ωB97M-V//r2SCAN+rVV10 predicts that F2 on dehydrated amorphous SiO2 with strained, exposed Si and 1.4 free OH/nm² (molecular adsorption, coverage 0.69 nm⁻²) (remark: the same calculation in r2SCAN+rVV10 missed its lab check; one small patch, and a learned potential made the glass; the surface is metastable, as it has a lower form; at best metastable, as a reacted form is lower in r2SCAN+rVV10) has an adsorption energy, defined as E(adsorbate/surface) − E(surface) − E(free adsorbate) of -0.22 eV.